First-principles data

We ran r²SCAN on tellurium-doped GaAlAs2 (P-4m2) with [Te_As] = 1.4×10²¹ cm⁻³ (6.25% of that sublattice) (ordered alloy, periodic array of neutral dopants, at the undoped r2SCAN lattice, no spin-orbit coupling) (remark: not checked against measurements) and found that its energy of the conduction valley at Γ relative to the band edge (undoped host) is 0.074 eV, its change on doping in the energy of the conduction valley at Γ relative to the band edge is -0.039 eV, its energy of the conduction valley at 0.94 of the way from Γ to M relative to the band edge (undoped host) is 0.303 eV and its change on doping in the energy of the conduction valley at 0.94 of the way from Γ to M relative to the band edge is -0.036 eV.

We ran LAK on r2SCAN geometries on GaAlAs2 (P-4m2) with C on 3.12% of the Ga sites (3.4×10²⁰ cm⁻³) (ordered alloy, periodic array of neutral dopants, at the undoped r2SCAN lattice, no spin-orbit coupling) (remark: not checked against measurements) and found that its energy of the conduction valley at Γ relative to the band edge (undoped host) is 0.144 eV and its energy of the conduction valley at 0.94 of the way from Γ to M relative to the band edge (undoped host) is 0.248 eV.